DFT results

Sn2Pb2AsSb3 in C2/m | vdW-DF2 | formation enthalpy: 0.07 eV atom⁻¹
Pb3CdS3Se in R3m | WC (remark: doubtful: it includes the strain energy of another functional's geometry) | formation enthalpy: -0.60 eV atom⁻¹
Co-Ni-Cu compound Co4NiCu5 in Cm | DFT-PBEsol | formation enthalpy: 0.14 eV atom⁻¹
ZnAu2SiS4 in Pc | N12 (remark: doubtful: it includes the strain energy of another functional's geometry) | formation enthalpy: -0.36 eV atom⁻¹
Al2Ga5As4P3 in R3m | PET-OMAD-S (machine-learned potential) | formation enthalpy: -0.38 eV atom⁻¹
In3Au2P5 (indium gold phosphide) in P4/mmm | DFT-PBEsol | formation enthalpy: 0.14 eV atom⁻¹
Hg4SnSe2Te3 in R3m | PET-MAD-S 1.6 (machine-learned potential) | formation enthalpy: -0.13 eV atom⁻¹
TlCuO (thallium copper oxide) in P21/m | WC (remark: doubtful: it includes the strain energy of another functional's geometry) | formation enthalpy: -0.39 eV atom⁻¹
Hg3Zn2Se5 in R3m | PET-MAD-S 1.6 (machine-learned potential) | formation enthalpy: -0.47 eV atom⁻¹
Lu-Au compound LuAu2 in P6/mmm | DFT-r2SCAN | formation enthalpy: -0.77 eV atom⁻¹
TiNb2TaSi4 (titanium niobium tantalum silicide) in Pmm2 | PET-OMAD-S (machine-learned potential) | formation enthalpy: -0.46 eV atom⁻¹
RbYBiH (rubidium yttrium bismuth hydride) in R3m | DFT-PBEsol | formation enthalpy: -0.39 eV atom⁻¹
RbMoTeO6 in P-31m | DFT-PBEsol | formation enthalpy: -1.63 eV atom⁻¹
Nb-Ni compound NbNi2 in Fd-3m | revTPSS (remark: doubtful: it includes the strain energy of another functional's geometry) | formation enthalpy: -0.19 eV atom⁻¹
Ga2STe2 in C2/m | DFT (LDA) (remark: doubtful: it includes the strain energy of another functional's geometry) | formation enthalpy: -0.41 eV atom⁻¹
Cs2LuInI6 in P4/mmm | r2SCAN+D3(BJ) (remark: doubtful: it includes the strain energy of another functional's geometry) | formation enthalpy: -1.57 eV atom⁻¹